Calculated properties

ωB97X-D3(BJ) run on Ta(OH)3Br2 + H2O → Ta(OH)4Br + HBr TS (protolysis, gas phase), step 1 of 2 along the singlet reaction coordinate finished: H-Br distance (bond that the reaction forms) = 2.05 Å, H-Br Mayer bond order (bond that the reaction forms) = 0.24